| Crystal | System | Functional | Remark | Result |
|---|---|---|---|---|
| substrate-free Hf0.5Zr0.5O2 film with a thickness of 6 cation layers, cut parallel to the (010) plane of the polar Pca21 crystal | polar axis c, Hf and Zr in alternate planes, 2×1 cell, bare | r2SCAN+rVV10 | not checked against measurements | mean d(M–O_2c) at the surface 1.97 Å; ⟨q_Bader⟩ of surface O_2c -1.22 e; mean d(M–O_3c) at the surface 2.12 Å; ⟨q_Bader⟩ of surface O_3c -1.35 e; mean d(M–O_4c) at the surface 2.22 Å; ⟨q_Bader⟩ of surface O_4c -1.37 e |
| free-standing slab model of the (011) surface of polar orthorhombic Pmn2_1 HfO2 containing 5 cation layers | indexed on a 3.4 × 5.1 × 3.8 Å cell, in-plane lattice relaxed, with areas as cut, bare, faces named by its polarization as cut | r2SCAN+rVV10 | not checked against measurements; the film left that phase as it relaxed, and what it became depends on the search | average bond length of 2-fold coordinated O at the negative polar surface 1.97 Å; ⟨q_Bader⟩ of O bound to 2 cations at the P− face -1.21 e; average bond length of 3-fold coordinated O at the negative polar surface 2.12 Å; ⟨q_Bader⟩ of O bound to 3 cations at the P− face -1.32 e; average bond length of 4-fold coordinated O at the negative polar surface 2.17 Å; ⟨q_Bader⟩ of O bound to 4 cations at the P− face -1.35 e |
| substrate-free ZrO2 film with a thickness of 6 cation layers, cut parallel to the (100) plane of the polar Pca21 crystal | polar axis c, at +3% biaxial strain, bare | r2SCAN+rVV10 | not checked against measurements; it may have no barrier to the lower form; only metastable | ⟨dM–O⟩ for μ_2-O at the higher-E_vac surface 2.04 Å; average Bader charge of 2-fold cation-coordinated oxygen at the higher-vacuum-level surface -1.28 e; ⟨dM–O⟩ for μ_3-O at the higher-E_vac surface 2.10 Å; average Bader charge of 3-fold cation-coordinated oxygen at the higher-vacuum-level surface -1.33 e |